DFT results

PBEsol+D3(BJ) predicts that an Al_Cu× center (site 1 of 3) in η2-CuAl (30-atom cell) has a near-Fermi-level density of states (DOS, window half-width ≈ 0.4 eV) of 0.233 states/eV per atom.

r²SCAN gives a V_O× center (site 3 of 4) in ZnMnO₂ (P1) (32-atom cell) a calculated largest spacing between adjacent energy levels near the Fermi level of 1.292 eV and a calculated occupied-unoccupied gap of 1.292 eV.

GGA-PBEsol gives NiPtGeSi (P2₁/m) a near-Fermi-level density of states (DOS, window half-width ≈ 0.2 eV) of 0.319 states/eV per atom.

PET-OMAD-S (machine-learned potential) predicts that ordered Sn₀.₅Si₁.₅Ge₃Pb (Cm) has an isotropic shear modulus μ (Hill approximation) of 26.74 GPa, an E_Hill of 69.19 GPa, a maximum zone-centre vibrational frequency of the computational cell of 369.2 cm-1 and a mixing enthalpy with respect to Cm SnSiGe₂ and Cm PbSiGe₂ of 5.569 meV atom⁻¹.

rev-vdW-DF2 predicts that the (11-20) face of WTaN₂ (P-6m2) (4.3 Å film) (remark: doubtful: it includes the strain energy of another functional's geometry) has a surface energy γ of 2.89 J/m2.

GGA-PBE predicts that Fe2TaVO8 (Amm2) has a total magnetic moment per atom of 0.83 Bohr magnetons per atom.

HSE gives an As_C center in a sheet of carbon (1 in 32) (remark: doubtful) a valence band maximum below the vacuum level of 4.81 eV.

PW91 predicts that ordered Ge₀.₃₇₅Sn₀.₂₅Si₀.₃₇₅ (Cm) (remark: doubtful: it includes the strain energy of another functional's geometry) has a mixing enthalpy with respect to Cm Ge₃Si₅ and Cm Ge₃Sn₅ of 45.56 meV atom⁻¹.

GGA-PBEsol gives Mo₂TiSi₆ (C222) a near-Fermi-level density of states (DOS, window half-width ≈ 0.4 eV) of 0.361 states/eV per atom.

MEAM (force field) gives Fe₂Mn (P-3m1) an isotropic shear modulus μ (Hill approximation) of 77.25 GPa, an E_Hill of 197.3 GPa, an elastic constant C11 of 259.5 GPa, an elastic constant C12 of 79.30 GPa, an elastic constant C13 of 83.79 GPa and an elastic constant C33 of 318.9 GPa.

In the lab, SiO2 (amorphous) shows a mean surface energy of 0.259 J/m² (296 K, surface enthalpy, dried precipitated silica gel, heat of solution calorimetry). non-SCC DFTB (tight binding) predicts that the (100) face of stishovite (silica) (P4₂/mnm) (18.9 Å film) has a surface energy γ of 0.88 J/m2.

BLYP+D3 predicts that Sb substituting for Zn (site 2 of 5) in Zn5STe4 (R3m) (1 in 20) (remark: doubtful: it includes the strain energy of another functional's geometry) has a ΔE_sub of 1.93 eV.

GGA-PBEsol predicts that the (11-20) face of LaLi₄Rb (P6/mmm) (7.8 Å film) (remark: doubtful) has a near-Fermi-level density of states (DOS, window half-width ≈ 0.2 eV) of 0.815 states/eV per atom.

vdW-DF2 gives the (100) face of ordered Ga₀.₂Al₀.₈Sb (Imm2) (8.7 Å film) a valence band maximum below the vacuum level of 4.84 eV.

GGA-PBE gives ordered Ga₀.₆Al₀.₄As₀.₄Sb₀.₆ (R3m) a lowest optical phonon frequency at Γ (imaginary shown as negative) of 34.83 cm-1.

PBE+D3(BJ) predicts that the (100) face of ordered GaP₀.₅Sb₀.₅ (Pmn2₁) (4.1 Å film) has a valence band maximum below the vacuum level of 5.37 eV.

GGA-PBEsol predicts that the (111) face of vacancy-ordered double perovskite cesium tin(IV) iodide (6.7 Å film) has an average distance from each atom to its closest neighbor of 3.093 Å, a z_max − z_min of the slab's atomic positions of 3.318 Å and a shortest interatomic contact of 2.871 Å.

GGA-PBE gives a (100)-oriented slab of Co₃PtPd₂O₆ (about 13 Å thick (on the ordered crystal's own axes), with Se for the outermost O) a near-Fermi-level density of states (DOS, window half-width ≈ 0.2 eV) of 0.386 states/eV per atom.

DFT-LDA gives a Ti_Ta center in NbTa₂Ge₆ (C222) (1 in 8) a near-Fermi-level density of states (DOS, window half-width ≈ 0.4 eV) of 0.350 states/eV per atom.

rev-vdW-DF2 predicts that MoTaC₂ (P-6m2) has a near-Fermi-level density of states (DOS, window half-width ≈ 0.4 eV) of 0.518 states/eV per atom.

MACE-MPA-0 (machine-learned potential) predicts that the (10-10) face of CoTiSi (P-62m) (15.6 Å film) has a surface energy γ of 2.71 J/m2.

GGA-PBE gives AlSc₂N₃ (C2/m) a cell volume per atom of 10.5 Å^3/atom.

GGA-PBE gives a P_O center (next to 3 Mg and 1 Zn) in ordered Mg₀.₅Zn₀.₅O (P3m1) (1 in 18) a cell spin magnetic moment of 0.999 Bohr magnetons and a maximum local spin moment of 0.315 Bohr magnetons.

GGA-PBEsol predicts that the (001) face of face-centered cubic lead (7.4 Å film) has an average distance from each atom to its closest neighbor of 3.453 Å, a z_max − z_min of the slab's atomic positions of 4.833 Å and a shortest interatomic contact of 3.453 Å.

r2SCAN+D3(BJ) predicts that a nanosheet of ordered InSe₀.₅S₀.₅ (P3m1) (2 layers) has a valence band maximum below the vacuum level of 6.05 eV.

vdW-DF-cx predicts that the (0001) face of Sn₃Rb (P6₃/mmc) (5.4 Å film) (remark: doubtful: it includes the strain energy of another functional's geometry) has a surface energy γ of 0.33 J/m2.

GGA-PBE predicts that a V_N× center in zirconium nitride (P6₃/mmc) (36-atom cell) has a near-Fermi-level density of states (DOS, window half-width ≈ 0.4 eV) of 0.286 states/eV per atom.

GGA-PBE predicts that the (11-20) face of AuScGe (P6₃mc) (4.4 Å film) has a surface energy γ of 1.13 J/m2.

GGA-PBE gives the (100) surface of TiGeSi (C2/c) (8.5 Å film) a near-Fermi-level density of states (DOS, window half-width ≈ 0.2 eV) of 0.499 states/eV per atom.

DFT-LDA gives a sheet of AuAsP2Se7 (C2) (1 layer) a m_e* of 0.24 m_e.

r²SCAN predicts that ordered GaAs₀.₅Sb₀.₅ (P3m1) has a near-Fermi-level density of states (DOS, window half-width ≈ 0.4 eV) of 0.035 states/eV per atom.

GGA-PBEsol predicts that GaIn₂ (Fmmm) has a cell volume per atom of 23.0 Å^3/atom.